Calculated properties

formula & case & functional & remark & result \\
\hline
Ga dangling bond with three N back-bonds plus an added H atom near the interface between SiO$_{2}$ and GaN(1$\bar{1}$00) & within GaN, 0.7 Å from interface no. 2 & HSE06 & one site in one model & total spin moment in charge state 0 0.00 Bohr magnetons \\
oxygen-vacancy–nitrogen complex near the interface of an amorphous SiO$_{2}$ film on amorphous InGaZnO$_{4}$ & depth in a-InGaZnO$_{4}$ = 3.1 Å, relative to interface 2 & HSE06 & one site in one model; one charge is only metastable; the glass itself may hold the carrier; the defect moves or rebonds away from this site; includes a wider rearrangement of the stack; an unsure charge correction; its depth differs with its charge; this method missed its lab check & E(+4/+3) − E$_{V}$, with E$_{V}$ of amorphous InGaZnO$_{4}$ 2.79 eV \\